Calculated properties

The (110) surface plane of Cs₅AgBr₄ in I4/mmm (10.8-Å-thick slab) was studied in HSE06, where its calculated min. direct gap equals 2.306 eV.

The (110) surface plane of PbSn₂S₂Se in Cmc2₁ (11.3-Å-thick slab) was studied in PBEsol (remark: doubtful: the cell's symmetry or starting geometry may have kept it from a lower structure), where its ionization potential equals 4.49 eV.

The point defect Bi_Sn in a sheet of SnTeS₄ (on 1 of 12 sublattice sites) was studied in HSE06 (remark: doubtful), where its net spin magnetization integrated over the cell equals 1 μ_B.

Within PET-MAD-S 1.6 (machine-learned potential), the (100) surface plane of MgPt₅Ag₂ in I4/mmm (5.9-Å-thick slab) is found to have a surface energy per unit area of 1.67 J/m².

Y₂Ni₃TiGe₄ in C222 was studied in rev-vdW-DF2, where its mean density of states in a window of roughly ±0.4 eV centred on EF equals 0.522 states/eV per atom.

Within HISS, the point defect S_O (site 1 of 2) in La₃LuO₆ in R3̄ (on 1 of 24 sublattice sites) is found to have a calculated widest band gap in the vicinity of the Fermi level of 5.396 eV and a calculated energy of the lowest unoccupied state relative to the highest occupied state of 5.396 eV.

Within SCAN+rVV10, a 2D slab of ZrTe₃ in P2₁/m (1-layer) is found to have a mean density of states in a window of roughly ±0.2 eV centred on EF of 0.270 states/eV per atom.

N substituting for Ni (site 1 of 2) in SrNi4O8 in R-3m (6.25% N) was studied in PBEsol, where its spin polarization ratio near the Fermi energy equals 27.81 % and its net spin magnetization integrated over the cell equals 6.896 μ_B.